{"compound": "TiMoMn4", "space_group": "F-43m", "system": "+1.6% biaxial strain in the (001) plane", "method": "MACE-MPA-0 (machine-learned potential)", "volume per atom [A^3/atom]": 12.8}
{"compound": "RhSnTe", "space_group": "P21/c", "system": "at 0.5 GPa", "method": "r2SCAN meta-GGA", "volume per atom [A^3/atom]": 22.5}
{"compound": "tetragonal RuNb5Ge2", "space_group": "No. 115", "method": "r2SCAN meta-GGA", "volume per atom [A^3/atom]": 16.3}
{"compound": "rhombohedral Zn3Cd2SSe4", "space_group": "No. 160", "method": "HSE06 hybrid DFT", "volume per atom [A^3/atom]": 24.7}
{"compound": "orthorhombic NiZrSi2", "space_group": "No. 63", "method": "MACE-MPA-0 (machine-learned potential)", "volume per atom [A^3/atom]": 14.7}
{"compound": "orthorhombic thallium oxychloride", "space_group": "No. 59", "method": "rev-vdW-DF2", "volume per atom [A^3/atom]": 21.4}
{"compound": "trigonal Sn2CaS3", "space_group": "No. 164", "system": "at 1.5 GPa", "method": "r2SCAN meta-GGA", "volume per atom [A^3/atom]": 23.9}
{"compound": "orthorhombic AlV3N", "space_group": "No. 63", "method": "MACE-MPA-0 (machine-learned potential)", "volume per atom [A^3/atom]": 12.1}